At the GFN1-xTB (tight binding) level, ordered Ge1.5Si1.5C (Pmm2) (uniaxial strain ε = -3.6% along [001]) shows an energy difference ΔE with respect to the unstrained lattice of 7.861 meV per atom and a σ (uniaxial, tension positive) of -4.123 GPa. At the r2SCAN+D3(BJ) level, SrBi2O4 (C2/m) ((100)-plane biaxial strain: -2%) shows an energy difference ΔE with respect to the unstrained lattice of 4.666 meV per atom and a mean in-plane stress σ∥ (positive = tensile) of -1.881 GPa. At the PET-OMat-S (machine-learned potential) level, MnCoNi14 (Amm2) (-2.4% uniaxial strain along [010]) shows an energy difference ΔE with respect to the unstrained lattice of 5.505 meV per atom and a σ (uniaxial, tension positive) of -7.002 GPa. According to PET-OMAD-S (machine-learned potential), Pt2Ni3Al5 (C2/m) (+3% biaxial strain in the (001) plane, other dimensions held) has an energy difference ΔE with respect to the unstrained lattice of 25.47 meV per atom and a mean in-plane stress σ∥ (positive = tensile) of 9.805 GPa. According to OFR2, ordered Hg0.75Zn0.25S0.5Te0.5 (P3m1) ((0001)-plane biaxial strain: -2.4%) has an energy difference ΔE with respect to the unstrained lattice of 9.169 meV per atom and a mean in-plane stress σ∥ (positive = tensile) of -2.088 GPa. At the SevenNet-l3i5 (machine-learned potential) level, La2Zr2O7 (C2/m) (+3% biaxial strain in the (001) plane, other dimensions held) shows an energy difference ΔE with respect to the unstrained lattice of 24.42 meV per atom and a mean in-plane stress σ∥ (positive = tensile) of 6.538 GPa. According to MACE-MPA-0 (machine-learned potential), MnNiV2O7 (C2) (uniaxial strain ε = -4.5% along [001]) (remark: not the ground state) has an energy difference ΔE with respect to the unstrained lattice of 8.136 meV per atom and a σ (uniaxial, tension positive) of -4.171 GPa. According to MACE-MPA-0 (machine-learned potential), Fe2Pt5Ni3 (C2/m) (-1% uniaxial strain along [010]) has an energy difference ΔE with respect to the unstrained lattice of 0.531 meV per atom and a σ (uniaxial, tension positive) of -1.238 GPa. At the PET-OMat-S (machine-learned potential) level, CdHgZn2Te4 (Pm) (-1.2% biaxial strain in the (001) plane) shows an energy difference ΔE with respect to the unstrained lattice of 1.984 meV per atom and a mean in-plane stress σ∥ (positive = tensile) of -0.807 GPa. At the PET-OMAD-S (machine-learned potential) level, In3BN2P2 (P3m1) ((0001)-plane biaxial strain: -1.2%) shows an energy difference ΔE with respect to the unstrained lattice of 2.733 meV per atom and a mean in-plane stress σ∥ (positive = tensile) of -2.208 GPa. According to MACE-MPA-0 (machine-learned potential), MoCr2Ge (Ama2) ((010)-plane biaxial strain: -1%) has an energy difference ΔE with respect to the unstrained lattice of 2.972 meV per atom and a mean in-plane stress σ∥ (positive = tensile) of -3.684 GPa. According to PET-OMAD-S (machine-learned potential), In4AlP2Sb3 (C2) (+1.8% shear strain between [001] and [010]) has an energy difference ΔE with respect to the unstrained lattice of 0.962 meV per atom and a τ_shear of 0.574 GPa.